Formula & Symmetry & Method & Remark & Electronic thermal conductivity by Wiedemann Franz at 300 K (r2SCAN) [W/(m K)] & Ratio of the best direction's lattice thermal conductivity to the worst's at 300 K by the Boltzmann equation in r2SCAN & Lattice thermal conductivity in its worst direction at 300 K by the Boltzmann equation in r2SCAN [W/(m K)] & Mean lattice thermal conductivity at 300 K by the Boltzmann equation in r2SCAN [W/(m K)] \\
\hline
CuGeAsTe & R3m & Boltzmann equation in r2SCAN+rVV10 & without scattering by electrons; metallic, and in good metals electrons carry most of the heat; the lattice part leaves out scattering by electrons, so may be too high & 15.00 & 1.05 & 12.71 & 13.11 \\